Computed values

a-SiO2 (4.1 OH/nm²), reaction [C4H12NSi]* + Ru(chd)(CO)3 → [C4H12NSi]Ru(chd)(CO)2* + CO (Ru(chd)(CO)3 = tricarbonyl(1,3-cyclohexadiene)ruthenium) at a full inhibitor layer of bis(dimethylamino)dimethylsilane (bound by SiMe2(NMe2)2 + H* → SiC4H12N* + C2H7N; 2.1 per nm²), 1.45 nm² slab cell, gas phase at 10 Pa / transition-state theory on optB88-vdW//r2SCAN+rVV10 (remark: not checked against measurements; an unconfirmed saddle; one patch of a glass that a learned potential made; the separated products may be too high; the slab has a lower form; with estimated vibrations) / log10 of net reaction events per site per second at 150 °C, disregarding competing reactions -13.1 / log10 of net reaction events per site per second at 250 °C, disregarding competing reactions -10.7 / log10 of net reaction events per site per second at 350 °C, disregarding competing reactions -9.0
amorphous MoO3 with an OH density of 4.1 nm⁻², as a model of native Mo oxide, reaction O-H* + HfCl4 → O-HfCl3* + HCl at a full inhibitor layer of (dimethylamino)trimethylsilane (bound by SiMe3(NMe2) + H* → SiC3H9* + C2H7N; 2.7 per nm²), less one molecule per cell,, 1.46 nm² slab cell, gas phase at 10 Pa / transition-state theory on r2SCAN+rVV10 (remark: not checked against measurements; a surface atom is drawn up, over an unknown barrier; an unconfirmed saddle; one patch of a glass that a learned potential made; with estimated vibrations) / log10 of net reaction events per site per second at 150 °C, disregarding competing reactions 4.0 / log10 of net reaction events per site per second at 250 °C, disregarding competing reactions 3.9 / log10 of net reaction events per site per second at 350 °C, disregarding competing reactions 3.6
bare Ru(0001) slab, reaction [C4H9S]* + TiCl4 → Cl* + [C4H9S]TiCl3 at a full inhibitor layer of butanethiol (bound by BuSH → C4H9S* + ½ H2; 5.7 per nm²), less one molecule per cell,, 1.57 nm² slab cell, gas phase at 10 Pa / transition-state theory on optB88-vdW//r2SCAN+rVV10 (remark: not checked against measurements; each molecule is taken to wait as the bound ion; from a constrained structure, not a true saddle; the adsorbed precursor is ionized, so this holds only at about one per cell; the products lie above the transition state; the separated products may be too high; the top may be a constrained point on the way into the layer; with estimated vibrations) / log10 of net reaction events per site per second at 150 °C, disregarding competing reactions -16.5 / log10 of net reaction events per site per second at 250 °C, disregarding competing reactions -9.7 / log10 of net reaction events per site per second at 350 °C, disregarding competing reactions -5.2
a-Al2O3 (7.2 OH/nm²), reaction SiH2Cl2 → SiH2Cl* + Cl*, 1.11 nm² slab cell, gas phase at 10 Pa / transition-state theory on HSE06-D3(BJ)//r2SCAN+rVV10 (remark: r2SCAN+rVV10 missed its lab check on sticking probabilities; a product has no bond to the surface, and might desorb; includes a surface proton's move; one patch of a glass that a learned potential made; other bonds change too; the product can fall back, so it assumes a further step that takes 1 s; the slab has a lower form; with estimated vibrations) / log10 of net reaction events per site per second at 150 °C, disregarding competing reactions -1.4 / log10 of net reaction events per site per second at 250 °C, disregarding competing reactions -3.6 / log10 of net reaction events per site per second at 350 °C, disregarding competing reactions -5.2 / log10 of net reaction events per site per second at 450 °C, disregarding competing reactions -6.4
bare Mo(110) slab, reaction SiH2(NEt2)2 → SiH(NEt2)2* + H* (SiH2(NEt2)2 = bis(diethylamino)silane), 1.12 nm² slab cell, gas phase at 10 Pa / transition-state theory on r2SCAN+rVV10 (remark: this method missed its lab check on sticking probabilities; an upper limit; crowded by its periodic images; no saddle was found) / log10 of net reaction events per site per second at 150 °C, disregarding competing reactions 4.3 / log10 of net reaction events per site per second at 250 °C, disregarding competing reactions 4.2 / log10 of net reaction events per site per second at 350 °C, disregarding competing reactions 4.2 / log10 of net reaction events per site per second at 450 °C, disregarding competing reactions 4.2
bare Cu(111), reaction Mo(MeCp)(CO)2(NO) → Mo(MeCp)(CO)2* + NO* (Mo(MeCp)(CO)2(NO) = dicarbonyl(methylcyclopentadienyl)(nitrosyl)molybdenum), 0.88 nm² cell, gas at 10 Pa / transition-state theory on optB88-vdW//r2SCAN+rVV10 (remark: r2SCAN+rVV10 missed its lab check on sticking probabilities; a structure isn't fully relaxed; the product can fall back, so it assumes a further step that takes 1 s) / log10 of net reaction events per site per second at 150 °C, disregarding competing reactions -5.9 / log10 of net reaction events per site per second at 250 °C, disregarding competing reactions -7.5 / log10 of net reaction events per site per second at 350 °C, disregarding competing reactions -8.7 / log10 of net reaction events per site per second at 450 °C, disregarding competing reactions -9.4
β-Si3N4(0001) with Si-H and NH surface densities of 6.0 and 6.0 nm⁻², reaction Si-H* + SiMe3(NMe2) → Si-NMe2* + SiHMe3 (SiMe3(NMe2) = (dimethylamino)trimethylsilane), 1.50 nm² slab cell, gas phase at 10 Pa / transition-state theory on rev-vdW-DF2//r2SCAN+rVV10 (remark: this method missed its lab check on sticking probabilities; with estimated vibrations) / log10 of net reaction events per site per second at 150 °C, disregarding competing reactions -23.9 / log10 of net reaction events per site per second at 250 °C, disregarding competing reactions -20.0 / log10 of net reaction events per site per second at 350 °C, disregarding competing reactions -17.3 / log10 of net reaction events per site per second at 450 °C, disregarding competing reactions -15.3
a-HfO2 (6.7 OH/nm²), reaction O-H* + Ru(EtCp)2 → O-Ru(EtCp)* + EtCpH (Ru(EtCp)2 = bis(ethylcyclopentadienyl)ruthenium) at a full inhibitor layer of aniline (bound by aniline + OH* → C6H6N* + H2O; 4.2 per nm²), 1.19 nm² slab cell, gas phase at 10 Pa / transition-state theory on HSE06-D3(BJ)//r2SCAN+rVV10 (remark: not checked against measurements; from a constrained structure, not a true saddle; one patch of a glass that a learned potential made; the final products' energy is unknown; with estimated vibrations) / log10 of net reaction events per site per second at 150 °C, disregarding competing reactions -61.0 / log10 of net reaction events per site per second at 250 °C, disregarding competing reactions -49.7 / log10 of net reaction events per site per second at 350 °C, disregarding competing reactions -42.0
bare W(110) slab, reaction [S]* + HfCl4 → Cl* + [S]HfCl3* at a full inhibitor layer of 1,2-ethanedithiol (bound by ethanedithiol → C2H4* + 2 S* + H2; 2.0 per nm²), 1.48 nm² slab cell, gas phase at 10 Pa / transition-state theory on optB88-vdW//r2SCAN+rVV10 (remark: not checked against measurements; the product can fall back, so it assumes a further step that takes 1 s; with estimated vibrations) / log10 of net reaction events per site per second at 150 °C, disregarding competing reactions -4.3 / log10 of net reaction events per site per second at 250 °C, disregarding competing reactions -6.1 / log10 of net reaction events per site per second at 350 °C, disregarding competing reactions -7.4
bare TiN(100), reaction Mo(NtBu)2(NMe2)2 → Mo(NtBu)2(NMe2)* + NMe2* (Mo(NtBu)2(NMe2)2 = bis(tert-butylimido)bis(dimethylamido)molybdenum) at a full inhibitor layer of 3-hexyne (bound by hexyne → C6H9* + ½ H2; 2.8 per nm²), less one molecule per cell,, 1.78 nm² cell, gas at 10 Pa / transition-state theory on rev-vdW-DF2//r2SCAN+rVV10 (remark: not checked against measurements; a product has no bond to the surface, and might desorb; from a constrained structure, not a true saddle; the product can fall back, so it assumes a further step that takes 1 s; with estimated vibrations) / log10 of net reaction events per site per second at 150 °C, disregarding competing reactions -19.0 / log10 of net reaction events per site per second at 250 °C, disregarding competing reactions -19.0 / log10 of net reaction events per site per second at 350 °C, disregarding competing reactions -19.0